First-principles data

Within LDA (VWN), FeGeOS [P4/nmm] is found to have a net spin moment of 0.83 μ_B/atom.
Within rVV10, Nb3 S4 Se4 Ti1 [P3m1, No. 156] (at 4.5 GPa) is found to have a net spin moment of 0.07 μ_B/atom.
Mn1 Na2 O4 Sn1 [P2/m, No. 10] (spins alternating (001) planes) was studied in PBEsol, where its net spin moment equals 0.00 μ_B/atom.
Pd3 Pt3 V2 [Pmmm, No. 47] was studied in AM05, where its net spin moment equals 0.07 μ_B/atom.
Within r2SCAN, La2CoPtC [P4/mmm] (on the lattice of La2CoAuC) is found to have a net spin moment of 0.00 μ_B/atom.
Within WC, Cu2MnSbS4 [Fmm2] (spins 120° spiral) is found to have a net spin moment of 0.00 μ_B/atom.
Within PBEsol, Ag1 Fe1 O2 [P63/mmc, No. 194] (spins up-up-down-down) is found to have a net spin moment of 0.00 μ_B/atom.
Within HSE06, Cr1 Rb1 Se2 [R-3m, No. 166] (spins parallel) is found to have a net spin moment of 0.75 μ_B/atom.
Ga2 Mn3 Ni3 [Pmmm, No. 47] (on the lattice of Ni3Zn3Ga2) was studied in PBEsol, where its net spin moment equals 1.26 μ_B/atom.
Within PBEsol, Ba4NiNbO8 [Cmmm] is found to have a net spin moment of 0.07 μ_B/atom.
Co1 Ir1 Ti4 [P4/mmm, No. 123] (+1.2% shear strain between [100] and [001]) was studied in AM05+SOC (remark: doubtful: the run may have ended in a false, metastable or unconverged electronic or spin state), where its net spin moment equals 0.01 μ_B/atom.
Within PBEsol, Mg1 Mn3 Ni3 Sc5 [Imm2, No. 44] is found to have a net spin moment of 0.59 μ_B/atom.
Ag1 Ni1 [Pmma, No. 51] (spins ferromagnetic) was studied in optB88-vdW, where its net spin moment equals 0.12 μ_B/atom.
Fe1 In1 Mn1 V1 [F-43m, No. 216] (on the lattice of VMnFeAl) was studied in PBEsol, where its net spin moment equals 0.21 μ_B/atom.
Within r2SCAN, B1 Co2 Fe1 [Pnma, No. 62] (+1% biaxial strain in the (100) plane) is found to have a net spin moment of 1.35 μ_B/atom.
Within HSE06, Eu4 In3 Mg1 [R-3m, No. 166] is found to have a net spin moment of 3.56 μ_B/atom.